Computed values

Task: estimate the r2SCAN on HSE06 geometries result for the $\mathrm{Y_{Al}}$–$\mathrm{Ge_{Al}}$ center in alpha-alumina (space group R$\bar{3}$c) (charge 0, spin 1/2, about C3 symmetry, nucleus: O with 4 Al at 1.86 to 2.00 Å, 4.73 Å from the atom with the most spin, mean of 3 alike) (remark: this charge is never the stable one; in a test radical the isotropic part was over 25% off the all-electron value).
Answer: isotropic hyperfine parameter a for ¹⁷O -4.66 MHz and electron–nuclear dipolar coupling constant T for ¹⁷O (A∥ = A$_{iso}$ + 2T) -0.64 MHz

Q: What does r2SCAN meta-GGA give for cleavage through a sheet of interstitial He in the (111) plane of Ir (space group Fm-3m) (3.91 He per nm² or 1 per 4 primitive cells of the plane, neutral cell, cut between atomic planes 2.22 Å apart)?
A: The rigid decohesion energy at an opening of 0.25 Å is 0.306 J/m^2, the rigid decohesion energy at an opening of 0.45 Å is 0.736 J/m^2, the rigid decohesion energy at an opening of 0.65 Å is 1.167 J/m^2, the rigid decohesion energy at an opening of 0.9 Å is 1.626 J/m^2, the rigid decohesion energy at an opening of 1.4 Å is 2.240 J/m^2 and the rigid decohesion energy at an opening of 2.2 Å is 2.679 J/m^2.

Task: estimate the r2SCAN on r2SCAN+rVV10 geometries result for reacted TiI4 (split into I3Ti (on Mo) and I (on Mo)) on clean Mo(110) surface (θ = 0.89 nm⁻²) (remark: other products may be lower).
Answer: work function of the adsorbate-covered surface 3.66 eV

Task: estimate the r2SCAN+rVV10//rev-vdW-DF2 result for atomic F adsorbed on Al/Rh-terminated RhAl(110) precovered with 5.9 Al(CH3) per nm² (1.01 nm² cell) (remark: the same calculation in rev-vdW-DF2 missed its lab check on clean surfaces; the surface itself rearranges).
Answer: adsorption energy ΔE$_{ads}$ (exothermic negative) -4.91 eV and adsorption energy difference from the bare surface (positive if weaker) -0.36 eV

Task: estimate the r2SCAN ΔSCF on r2SCAN+rVV10 geometries result for a C atom (in C7H5CoO2; bonded to H, 2 C and Co; one of 5 alike) of reacted CoCp(CO)2 (inserted into a surface Si-Si bond) on Si(100)-(2×1):F with F–Si–Si–F dimers (θ = 0.85 nm⁻²) (remark: not checked against measurements; other products may be lower).
Answer: core-level C 1s binding-energy shift (relative to C bonded to H, 2 C and Co in gaseous CoCp(CO)2) -0.41 eV

Task: estimate the PBE0-D3(BJ)//ωB97X-D3(BJ) result for the gas-phase dissociation PdCl2(tmeda) → PdCl(tmeda) + Cl (tmeda: tetramethylethylenediamine) (remark: not checked against measurements).
Answer: 0 K bond dissociation energy 3.34 eV

Q: What does HSE06 hybrid DFT give for the $\mathrm{O_{i}}$–$\mathrm{Si_{Hf}}$ center in o-hafnium oxide (space group Pca2$_{1}$) (charge -1, spin 1/2, about C1 symmetry, nucleus: O with 1 Si at 1.77 Å and 2 Hf at 2.15 to 2.34 Å, 2.48 Å from the atom with the most spin) (remark: this charge is never the stable one; the electron may be partly the host's own)?
A: The ¹⁷O HFC principal value A$_{ii}$ (lowest in magnitude) is -5.96 MHz, the oxygen-17 hyperfine interaction tensor eigenvalue with the middle absolute value is -5.98 MHz, the largest-magnitude principal value of the ¹⁷O hyperfine tensor is -23.6 MHz and the core contribution to the ¹⁷O Fermi contact term is 4.68 MHz.

Q: What does HSE06 hybrid DFT give for the $\mathrm{V_{N}}$–$\mathrm{Ca_{Ga}}$ center in wurtzite gallium nitride (q = +1, S = 1/2, approximate Cs symmetry)?
A: The net unpaired spin on all calcium atoms combined is 0.13 electrons, the net unpaired spin on all gallium atoms combined is 0.55 electrons and the net unpaired spin on all nitrogen atoms combined is 0.32 electrons.

Task: estimate the B3LYP-D4/C-PCM with no outer waters result for the monocation [Ge(C$_{2}$H$_{5}$NO$_{2}$)(OH)(H$_{2}$O)]⁺ in water solution (trigonal pyramidal, singlet, ligand bound by 1 carboxyl O, protonated at amine N; ligand, in any protonation state: glycinate).
Answer: Ge-O(carboxy) bond length 2.012 Å, bond length R(Ge–OH) 1.845 Å and Ge–OH₂ distance 2.140 Å

Task: estimate the transition-state theory with Eckart tunneling on r2SCAN-D4//ωB97X-D3(BJ) result for the gas-phase silylation MoH2Cp2 + Si2Cl6 → MoH(SiCl3)Cp2 + SiHCl3 (remark: not checked against measurements; part of the path wasn't followed, so the barrier may be higher).
Answer: log10 rate constant (cm3 molecule-1 s-1, 100 °C, high-P limit) -27.5, log10 rate constant (cm3 molecule-1 s-1, 200 °C, high-P limit) -25.1, log10 rate constant (cm3 molecule-1 s-1, 300 °C, high-P limit) -23.6 and log10 rate constant (cm3 molecule-1 s-1, 400 °C, high-P limit) -22.4

Q: What does r2SCAN meta-GGA give for interstitial Mo in amorphous Y$_{2}$O$_{3}$ (for q = +6, averaged over cells with only the lowest-energy site of each counted) (remark: this method missed its lab check; a learned potential made the glass)?
A: The distance from Mo to its nearest neighbor is 1.81 Å.

Q: What does r2SCAN meta-GGA give for BaSnO3 (space group Pm-3m) (cubic perovskite structure, in tension along [111], other stresses relaxed) (remark: past the first instability in r2SCAN)?
A: The lateral strain normal to both the tensile axis and [1$\bar{1}$0] at 27.5% elongation is -3.8 %, the lateral strain normal to both the tensile axis and [1$\bar{1}$0] at 30% elongation is -3.9 %, the lateral strain normal to both the tensile axis and [1$\bar{1}$0] at 32.5% elongation is -4.1 %, the lateral strain normal to both the tensile axis and [1$\bar{1}$0] at 35% elongation is -4.2 %, the lateral strain normal to both the tensile axis and [1$\bar{1}$0] at 37.5% elongation is -4.3 % and the lateral strain normal to both the tensile axis and [1$\bar{1}$0] at 40% elongation is -4.5 %.

Task: estimate the HSE06 ΔSCF on r2SCAN+rVV10 geometries result for an O atom (in C4H12NO3Si; bonded to H and O; accepting an H bond from O, donating an H bond to O) of the adsorbed product of the step O-SiH2(NHtBu)* + O3 → O-SiH(NHtBu)(OOOH)* (earlier: SiH2(NHtBu)2 binds at O-H and loses NHtBu as tBuNH2) on low-cristobalite SiO$_{2}$ (101) facet terminated by single silanols at 4.9/nm² (θ = 0.61 nm⁻²) (remark: not checked against measurements; the product may have lower forms; less sure, as electrons probably drifted into a level that the hole pulls down).
Answer: BE(O 1s) − BE(O 1s, O bonded to O in O$_{3}$ gas) -2.17 eV

Q: What does ωB97M-V/C-PCM//B3LYP-D4 give for the Si-N bond-breaking reaction in wet etching of silicon nitride by aqueous H$_{3}$PO$_{4}$ plus H$_{3}$O⁺ (cluster model Si(NH$_{2}$)(OH)$_{2}$-N(SiH$_{3}$)$_{2}$) (associative mechanism, 3 additional explicit waters, preformed etchant complex at 1 mol/L) (remark: this method missed its lab check; the change with temperature is unreliable; probably overstates the barrier, as another protonated group would leave first; ωB97M-V's Si-N barriers are far below those from measured etch rates)?
A: The base-10 logarithm of the per-bond Eyring rate in s⁻¹ at 80 °C and a pre-associated etchant concentration of 1 mol L⁻¹ is 4.2 and the base-10 logarithm of the per-bond Eyring rate in s⁻¹ at 160 °C and a pre-associated etchant concentration of 1 mol L⁻¹ is 5.1.

Q: What does HSE06 on r2SCAN geometries give for an O atom (bonded to 3 In and 1 Zn; 3.60 Å from the defect) at two interstitial H from a split H2 (charge 0; as one H on metal and a hydroxyl; the metals nearest to either H are Zn at 1.6 Å, In at 2.7 Å, In at 2.8 Å, Zn at 2.8 Å and In at 3.1 Å) in amorphous In-Ga-Zn oxide (In:Ga:Zn = 2:1:2) (remark: such values missed their lab check; a learned potential made the glass)?
A: The nuclear quadrupole coupling constant C_Q of ¹⁷O is 3.29 MHz.

Task: estimate the r2SCAN meta-GGA result for an O atom (bonded to 2 In and 1 Ga; 2.95 Å from the defect) at interstitial H (charge -1; as H on metal; nearest metals Zn at 1.8 Å, In at 1.8 Å, Zn at 3.2 Å, Ga at 3.4 Å and Ga at 3.7 Å) in amorphous phase of In-Ga-Zn-O with 4:1:1 cation stoichiometry (remark: such values missed their lab check; a learned potential made the glass; usually not the lowest form at this charge; includes a lasting rearrangement of the glass; the sign means little, as η is near 1).
Answer: nuclear quadrupole coupling constant C_Q of ¹⁷O 3.45 MHz and EFG asymmetry parameter η 0.92

Q: What does rev-vdW-DF2 give for CHC(C)N* → CHCC* + N* on Co/Si-terminated CoSi$_{2}$(110)?
A: The carbon-nitrogen distance in the activated complex (bond being broken) is 2.15 Å, the imaginary frequency of the transition state (magnitude, rigid slab) is 380 cm-1, the net charge on the adsorbate at the saddle point (Bader partitioning) is -3.41 e and the zero-point vibrational energy correction to the forward reaction barrier is -0.07 eV.

Task: estimate the r2SCAN+rVV10 result for S adsorbed on clean Au(100), coverage 8.9 nm⁻² (lateral cell area of 1.34 nm²) (remark: a rebuilt layer, which a real surface needn't reach; from a provisional projection).
Answer: avg. ICOHP (Au–Au back bonds, intact), before modification, surface Au binding 1 added S -0.67 eV and post-modification mean ICOHP of surviving Au-Au back bonds at surface Au bonded to 1 added S -0.63 eV

Q: What does HISS + one-dimensional multiphonon theory with HSE06 coupling give for $\mathrm{Ni_{Y}}$ in cubic yttrium oxide (space group Ia$\bar{3}$) (6-fold O-coordinated Y site, mean distance 2.28 Å, total magnetic moment 0 μB for q = +1 and 1 μB for q = 0) (remark: a lower electronic state was found; the host also self-traps holes; such values missed their lab check badly, and real capture can be far faster)?
A: The hole trapping cross-section at 300 K, direct multiphonon mechanism, trap charge 0 before capture is 2.2e-16 cm².

Q: What does rev-vdW-DF2 give for an ordered monolayer of the alkyne C14H26 (R-C≡CH → RCC* + ½ H2, R = dodecyl) on bare Pt(111) surface (remark: not checked against measurements; a small difference, which magnifies errors)?
A: The ΔE per added molecule (3.75 → 4.28 molecules/nm², ΔE < 0 favorable) is -1.8 eV and the ΔE per added molecule (4.28 → 5.00 molecules/nm², ΔE < 0 favorable) is -1.9 eV.

Q: What does RPBE//r2SCAN+rVV10 give for the reaction N-Ta(NtBu)(NEt2)2* + NH3 + NH3 → N-Ta(NtBu)(NH2)(NEt2)* + HNEt2 + NH3 (co-reactant's ligand exchange; following N-H* + Ta(NtBu)(NEt2)3 → N-Ta(NtBu)(NEt2)2* + HNEt2; the grafted Ta is bonded to one NH of the surface) on β-Si$_{3}$N$_{4}$(0001) functionalized with 6.0 NH$_{2}$ and 6.0 NH per square nanometer (periodic cell with a 1.50 nm² cross section) (remark: not checked against measurements)?
A: The E$_{ads}$ of both molecules co-adsorbed before reaction, negative when bound is -0.17 eV, the net energy change from isolated reactants to isolated products is -0.62 eV, the energy of the separated products relative to the separated reactants for the best site identified is -0.56 eV, the reaction energy ΔE from non-interacting reactants to adsorbed products, desorption not included is 0.75 eV and the desorption energy of the two gas-phase products is -1.38 eV.

Task: estimate the HSE06 on r2SCAN+rVV10 geometries result for an α-In$_{2}$Se$_{3}$-type In$_{2}$SeTe$_{2}$ monolayer ordered Se-In-Te-In-Te upward (ref. polar phase with the 4-coordinated metal on the bottom, AbCaB stacking with both metals 6-coordinated and the central anion centred, polar-phase lattice constant) (remark: not checked against measurements).
Answer: total energy referenced to the polar state 209.98 meV per 5-atom cell

Task: estimate the HSE06 ΔSCF on r2SCAN+rVV10 geometries result for an I atom (bonded to Zr of the surface; accepting 2 H bonds from O) of reacted HI (split into I (on Zr) and H (on O)) on hydroxylated monoclinic ZrO2(-111), with 4.5 bridging OH per nm² (coverage 0.75 per nm²) (remark: its lab check passed, but had no case like this; other products may be lower).
Answer: I 3d5/2 binding energy (referenced to the vacuum level of the adsorbate-free surface, calibrated to one measured line) 623.71 eV

Q: What does r2SCAN meta-GGA give for an O atom (of a hydroxyl; neighbours Ga at 1.90 Å (which has 3 O), Ga at 1.94 Å (5 O); H at 0.973 Å; 0.97 Å from the defect) at interstitial H (charge -1; as a hydroxyl; nearest metals Ga at 2.5 Å, Ga at 2.6 Å, In at 2.8 Å, In at 3.0 Å and In at 3.1 Å) in a-In-Ga-O (cation ratio In:Ga = 1:2) (remark: such values missed their lab check; a learned potential made the glass; metals trap two of the electrons, and in HSE06 such forms are almost never as stable as charge +1; includes a lasting rearrangement of the glass; the sign means little, as η is near 1)?
A: The nuclear quadrupole coupling constant C_Q of ¹⁷O is 6.98 MHz and the EFG asymmetry parameter η is 0.96.

Task: estimate the r2SCAN meta-GGA result for S solute at the (11$\bar{2}$3)[1$\bar{1}$00] STGB in hcp Ru (on Ru sites, solute coverage 1.21 atoms/nm²).
Answer: nearest-neighbour S–Ru spacing (minimum) 2.37 Å, Bader charge on the sulfur solute -0.58 e and additional expansion perpendicular to the boundary plane vs. the clean boundary -0.03 Å

Task: estimate the HSE06 hybrid DFT result for the $\mathrm{H_{i}}$–$\mathrm{Li_{Ga}}$ center in monoclinic gallium oxide (charge 0, spin 1/2, on the Ga site with 4 O at a mean 1.84 Å, about C1 symmetry, nucleus: Ga with 4 O at 1.83 to 1.86 Å, 3.28 Å from the atom with the most spin) (remark: the isotropic part lacks core polarization).
Answer: isotropic hyperfine parameter a(⁶⁹Ga) -16.9 MHz and axial hyperfine coupling constant b of ⁶⁹Ga (with A∥ = a + 2b) 0.53 MHz

Task: estimate the CCSD(T)//ωB97X-D3(BJ) result for the gas-phase dissociative electron attachment e⁻ + SiCl4(NHMe2) → SiCl4⁻ + HNMe2 (remark: not checked against measurements).
Answer: 0 K thermochemical threshold energy -0.37 eV

Task: estimate the PW6B95-D3(BJ)//ωB97X-D3(BJ) result for the gas-phase abstraction Ru(PhEt)(chd) + F → Ru(cyclo[C(CHCH3)CHCHCHCHCH])(chd) + HF (PhEt: ethylbenzene, chd: 1,3-cyclohexadiene) (remark: the same calculation in ωB97M-V missed its lab check on activation energies).
Answer: Δ‡H at 298 K (doublet PES, referenced to separated reactants) -179.1 kJ mol⁻¹

Task: estimate the LAK on r2SCAN geometries result for an H atom (neighbours In at 1.73 Å (which has 3 O), In at 2.08 Å (5 O); nearest O at 2.40 and 2.80 Å) at an O vacancy with one H 3.5 Å away (charge -1; as H on metal; the missing O was bonded to 3 In and 1 Zn; the metals nearest to the vacant site are Zn at 1.5 Å, Zn at 1.7 Å, Zn at 1.8 Å, Zn at 2.4 Å and Zn at 3.2 Å) in amorphous InGaZnO4 (remark: such values missed their lab check, which had only other elements; a learned potential made the glass; metals trap two of the electrons, and in HSE06 such forms are almost never as stable as charge +1; includes a lasting rearrangement of the glass).
Answer: C_Q(²H) 0.078 MHz and EFG asymmetry parameter η 0.07

Task: estimate the PBE0-D3(BJ)//ωB97X-D3(BJ) result for the protolytic cleavage of a ligand from SnCl$_{4}$ by CH$_{3}$CH(CH$_{3}$)OH yielding Sn(CH$_{3}$CH(CH$_{3}$)O)Cl$_{3}$ and HCl in the gas phase (remark: the same calculation in ωB97M-V missed its lab check on activation energies; the saddle lies below the separated products).
Answer: activation enthalpy ΔH‡ at 298 K for the singlet pathway from isolated reactants 33.5 kJ mol⁻¹

Q: What does binary-encounter-Bethe (BEB) theory on G0W0 levels//ωB97X-D3(BJ) give for gaseous Zr(vinyl)4 (name: tetravinylzirconium) (remark: not checked against measurements)?
A: The total electron ionization cross section at 70 eV is 27.3 Å², the total electron ionization cross section at 100 eV is 26.1 Å², the total electron ionization cross section at 200 eV is 20.3 Å², the total electron ionization cross section at 500 eV is 11.7 Å² and the total electron ionization cross section at 1000 eV is 7.05 Å².

Q: What does RPBE on rescaled r2SCAN geometries give for Br bound to the N vacancy in ZrN (zirconium nitride) (space group Fm$\bar{3}$m) (remark: not checked against measurements; the small cell strains the interstitial, raising its energy)?
A: The log10 of the vacancy-to-host-atom ratio at which half of the bromine is trapped at 100 °C is -74.2, the log10 of the vacancy-to-host-atom ratio at which half of the bromine is trapped at 400 °C is -40.9 and the log10 of the vacancy-to-host-atom ratio at which half of the bromine is trapped at 800 °C is -25.4.